PET-OMat-S (machine-learned potential) gives Mn2W7 in P-3m1 a lowest Γ-point phonon frequency excluding acoustic modes (imaginary reported as negative) of 87.07 cm⁻¹. DFT-PBEsol predicts that Mg1 Ni2 O3 in Cmmm, #65 has a lowest Γ-point phonon frequency excluding acoustic modes (imaginary reported as negative) of -227.7 cm⁻¹. DFT-PBEsol gives Co4 Fe2 Mn1 Ni2 in P3m1, #156 (remark: doubtful) a lowest Γ-point phonon frequency excluding acoustic modes (imaginary reported as negative) of 49.90 cm⁻¹. PET-OMat-S (machine-learned potential) predicts that La5As4Sb in I4/mmm has a lowest Γ-point phonon frequency excluding acoustic modes (imaginary reported as negative) of 38.76 cm⁻¹. DFT-PBEsol gives Cu2 La3 Sn4 in C2/m, #12 a lowest Γ-point phonon frequency excluding acoustic modes (imaginary reported as negative) of 26.42 cm⁻¹. DFT-PBEsol gives Mg6 S8 Ti1 in Fm3̄m, #225 a lowest Γ-point phonon frequency excluding acoustic modes (imaginary reported as negative) of 77.35 cm⁻¹. PET-OMat-S (machine-learned potential) predicts that AlB2-type CrB₂ in P6/mmm, #191 (biaxial ε∥ = +3%, (0001) plane) has a lowest Γ-point phonon frequency excluding acoustic modes (imaginary reported as negative) of 388.1 cm⁻¹. MACE-MPA-0 (machine-learned potential) gives Cu4 Ni1 in P4₂/m, #84 a lowest Γ-point phonon frequency excluding acoustic modes (imaginary reported as negative) of 120.7 cm⁻¹.